formula & space group & method & result \\
\hline
CuAgK₂Te₂ & #187 & r2SCAN & a 4.635 Å; c-axis lattice parameter 9.818 Å; volumetric mass density 4.589 g/cm3; mean nearest-neighbour distance 2.992 Å \\
LaSnN & P4/nmm & MACE-MPA-0 (machine-learned potential) & compression modulus 39 GPa \\
Mg$_3$Y$_6$Al$_2$In & Immm & r2SCAN & a 5.240 Å; unit-cell parameter b 7.427 Å; c-axis lattice parameter 15.73 Å; volumetric mass density 4.205 g/cm3; mean nearest-neighbour distance 3.186 Å; shortest Mg nearest-neighbour distance 3.178 Å \\
MgPd$_4$Zn$_2$Ga & P4/mmm & HSE06 & E$_{form}$ -0.79 eV per atom \\